According to r2SCAN meta-GGA, lithium molybdenum selenide (LiMo$_3$Se$_3$) (No. 176) has a density ρ of 6.20 g cm⁻³, an E$_{hull}$ (compound itself excluded from the hull) of 44 meV per atom and a cohesive energy (E$_{coh}$) of 4.41 eV atom⁻¹.
At the r2SCAN meta-GGA level, Ho$_5$Tl$_3$ (No. 140) shows a density ρ of 10.57 g cm⁻³, an E$_{hull}$ (compound itself excluded from the hull) of 29 meV per atom and a density of states at the Fermi level of 0.46 per eV per atom.
According to DFT (PBE), B$_2$F$_7$Na (No. 63) has a density ρ of 1.82 g cm⁻³, an E$_{hull}$ (compound itself excluded from the hull) of -3 meV per atom and a cohesive energy (E$_{coh}$) of 5.07 eV atom⁻¹.
At the r2SCAN+D4 level, phosphorus trichloride (PCl$_3$) (No. 62) shows a density ρ of 2.02 g cm⁻³ and an E$_{hull}$ (compound itself excluded from the hull) of -98 meV per atom.